Calculated properties

When a 2D slab of NbS₂Se₂Sn in P2/m (layer count 1) is calculated with PBE+D3(BJ), the formation enthalpy is -0.53 eV atom⁻¹.
We ran SevenNet-l3i5 (machine-learned potential) on ordered Mg₀.₅Zn₀.₅F₂ in I4₁md and found that its Hill-averaged shear modulus G_H is 41.04 GPa, its Young's modulus E in the Hill approximation is 107.5 GPa, its maximum phonon frequency at Γ (simulation cell) is 488.4 cm-1, its mixing energy relative to MgF₂ and ZnF₂ in the P42/mnm structure is 2.246 meV/atom, its ν_VRH is 0.310 and its longitudinal wave velocity of the polycrystalline aggregate is 6.184 km s⁻¹.
We ran r2SCAN on a (1 1 0)-oriented surface of B₄Mo in Immm (7.6 Å thin film) and found that its electronic DOS in a window of about ±0.2 eV centered on the Fermi energy is 0.253 states/eV per atom.
We ran PBE+D3(BJ) on a 2D slab of NbS₆W₂ in Cm (layer count 1) and found that its mean distance to the closest neighbouring atom is 2.416 Å, its thickness between the outermost atoms is 3.148 Å, its unit-cell edge length a is 3.220 Å and its b lattice parameter is 16.76 Å.
When zinc incorporated on the copper sublattice (Zn(Cu)) in wurtzite CuI (1 out of 18) is calculated with PBEsol (remark: doubtful), the total spin magnetic moment of the cell is 0.498 Bohr magnetons and the largest atomic spin magnetic moment is 0.143 Bohr magnetons.
When Hf substituting for Th (16-fold site) in PuNi3-type ThFe3 in R-3m (16.7% Hf) is calculated with r2SCAN, the unit-cell edge length a is 5.146 Å, the c lattice constant is 25.10 Å, the mean dopant-site bond length (CN = 16) is 3.071 Å and the relative change in volume per atom is -2.435 %.
We ran PET-MAD-S 1.6 (machine-learned potential) on IrPtSi₂ in Pmn2₁ and found that its formation enthalpy is -0.76 eV atom⁻¹.
When a neutral oxygen self-interstitial (Oᵢ) in O₃SrTi in Pm (30-atom supercell, elemental reference states) is calculated with PBEsol, the energy of formation is 1.33 eV.
When gallium incorporated on the germanium sublattice (Ga(Ge)) (site 2 of 2) in ordered Hf₀.₅Zr₀.₅GeO₄ in I4̄ (1 out of 4) is calculated with PBEsol, the theoretical largest spacing between adjacent energy levels near the Fermi level is 3.986 eV and the theoretical E_gap (HOMO-LUMO) is 0.000 eV.
We ran PBE on a (0 0 1)-oriented surface of Ge₃Sn₄ in C2/m (18.5 Å thin film) and found that its γ_surf is 0.29 J/m^2.
We ran r2SCAN on selenium incorporated on the arsenic sublattice (Se(As)) (next to 3 Al and 1 Ga) in AlAs₂Ga₂Sb in P3m1 (1 out of 8) and found that its theoretical E_gap (HOMO-LUMO) is 0.000 eV.
We ran r2SCAN on neutral titanium on the niobium site (Ti(Nb)) in C₂NbTi in P4/mmm (calculated in a cell of 32 atoms) and found that its electronic DOS in a window of about ±0.4 eV centered on the Fermi energy is 0.278 states/eV per atom.
We ran HSE06@PBE on the (010) surface of GaNbO4 in Cmmm (13.4 Å film) and found that its theoretical direct gap E_g,dir is 3.845 eV.
When the (010) surface of GaAlAs2 in Pmc21 (20.8 Å film) is calculated with PBE0@PBE, the theoretical band gap E_g is 2.50 eV.
We ran PBE on a (1 1 1)-oriented surface of bcc Fe (4.9 Å thin film) and found that its electron spin polarization in an energy window around E_F is -34.86 % and its largest atomic spin magnetic moment is 2.809 Bohr magnetons.
When a 2D slab of ordered MoS₀.₅Se₁.₅ in C2/m (N = 2 layers) is calculated with LDA, the cleavage energy E_cl is 0.33 J/m^2.
When ordered Al₀.₂₅Ga₀.₇₅N in Amm2 is calculated with PBEsol, the static dielectric constant κ is 9.9.
We ran HSE06@PBE on a (101̄0)-oriented surface of cinnabar HgTe in P3₁21 (10.4 Å thin film) and found that its valence band maximum below the vacuum level is 5.14 eV. Experimentally, HgTe (F-43m) has an ionisation energy of 5.5 eV (photoelectric threshold).
When a (1 1 0)-oriented surface of zinc-blende AlP (17.5 Å thin film) is calculated with PBE, the theoretical direct gap E_g,dir is 1.575 eV. Measurements on bulk AlP (zincblende, F-43m) find a smallest direct gap of 3.62 eV (298 K).
When FeB-type TiSi in Pnma is calculated with AM05 (remark: doubtful: it includes the strain energy of another functional's geometry), the formation enthalpy is -0.88 eV atom⁻¹. As measured, it has a formation enthalpy of -39.2 kcal/mol, or -0.85 eV/atom (298 K).
When a thin film exposing the (010) face of ordered Ta₀.₅Nb₀.₅ (approximately 14 Å thick, {110} in cubic notation, with titanium replacing the outermost niobium) is calculated with LDA (VWN), the electronic DOS in a window of about ±0.2 eV centered on the Fermi energy is 1.522 states/eV per atom.
We ran LDA on BaCa2Sb2 in P-3m1 and found that its formation enthalpy is -1.09 eV atom⁻¹.
We ran PET-OMat-S (machine-learned potential) on the (11-20) surface of LuRuS2 in R-3m (3.9 Å film) and found that its γ_surf is 0.70 J/m^2.
We ran LDA on neutral lithium on the tin site (Li(Sn)) (next to 13 Li and 1 Sn) in Li₇Sn₂ in Cmmm (36-site supercell, μ_Sn at the Sn-rich limit) and found that its energy of formation is 2.22 eV.
We ran PBEsol on the (110) surface of AgPb in Pm-3m (12.9 Å film) (remark: doubtful: it includes the strain energy of another functional's geometry) and found that its γ_surf is 0.55 J/m^2.
When a 2D slab of Br₅ClMg₃ is calculated with PBEsol, the mean in-plane stiffness (2D Young's modulus) is 34.08 N/m.
When ordered LiBa₀.₅Sr₀.₅H₃ in P4/mmm is calculated with HSE06, the theoretical largest spacing between adjacent energy levels near the Fermi level is 2.966 eV and the theoretical E_gap (HOMO-LUMO) is 2.966 eV.
We ran LDA on the (10-10) surface of SnGe in P63mc (11.1 Å film, hydrogen-capped) and found that its theoretical band gap E_g is 0.47 eV.
When a (0 1 0)-oriented surface of In₂Pd in I4/mmm (5.5 Å thin film) is calculated with r2SCAN, the γ_surf is 0.74 J/m^2.
When a 2D slab of ordered Hf₀.₅Zr₀.₅Se₀.₇₅S₁.₂₅ is calculated with PBEsol, the formation enthalpy is -1.48 eV atom⁻¹.
When a 2D slab of S₃Sb₂ in R3̄m (N = 3 layers) is calculated with r2SCAN+D4, the cleavage energy E_cl is 0.25 J/m^2.
We ran PBEsol on Co₂Os in C2/c and found that its electronic DOS in a window of about ±0.4 eV centered on the Fermi energy is 1.226 states/eV per atom, its unscreened plasma energy averaged over polarisation directions is 3.617 eV and its orientationally averaged ρλ figure of merit is 9.664 10⁻¹⁶ Ω m².